Calculated properties

crystal & space group & method & result \\
\hline
cubic Rb$_2$SnVI$_6$ & Fm$\bar{3}$m & r2SCAN+U+rVV10 shifted to the HSE06 gap & n(0) 2.16; electronic dielectric constant 4.67; RI at 589 nm 2.32; Abbe coefficient 8.3; photon energy at which the direct absorption coefficient reaches 1 μm⁻¹ 3.14 eV; calculated E$_{onset}$ − E$_g$ 0.15 eV \\
monoclinic Ba$_2$Ge$_2$Si & C2/m & r²SCAN & occupation n_3p per Si atom 3.1; centroid of the occupied Si 3p PDOS (E$_F$ = 0) -3.16 eV \\